According to optB88-vdW, a 2D form of PdBr3 (C2/m) (number of layers: 1) (remark: doubtful) has a calculated VBM–CBM gap of 0.00 eV.
According to HSE06, GaAg2Sr2(100) (C2/c) (10.0 Å slab) has a calculated VBM–CBM gap of 0.00 eV.
At the HISS level, Zr4YN4(001) (I4/m) (6.8 Å slab) shows a calculated VBM–CBM gap of 0.00 eV.
At the HSE06 level, Au3AgCa2Ge2S8 (P2) shows a calculated VBM–CBM gap of 1.83 eV.